Calculations on KYTiO4 (space group P4/nmm) with DFT-PBEsol yield an electron effective mass m* of 0.77 mₑ.

With PBEsol+D3, we obtain for K2CaC2O6 (space group R-3m) (+4.5% uniaxial strain along [1-100], other dimensions held) an electron effective mass m* of 1.02 mₑ.

With PBE+D3(BJ), we obtain for Zn3Bi2S2Cl8 (space group C2/m) an electron effective mass m* of 0.76 mₑ.

With DFT-PBE, we obtain for HInO2 (space group Pmn2_1) ((001) biaxial strain, ε = -3.6%) an electron effective mass m* of 0.24 mₑ.

With DFT-PBEsol, we obtain for Cd5MgS5Se (space group P3m1) an electron effective mass m* of 0.13 mₑ.

Calculations on ordered Na0.75Li0.25S (space group P-3m1) ((0001) biaxial strain, ε = +2.4%) with DFT (LDA) yield an electron effective mass m* of 0.83 mₑ.

With DFT-PBE, we obtain for Ca2PbP2 (space group P-4m2) (remark: doubtful: the gap is so narrow that the bands may be inverted) an electron effective mass m* of 0.50 mₑ.

Calculations on ZrWO5 (space group I4mm) with DFT (LDA) yield an electron effective mass m* of 0.41 mₑ.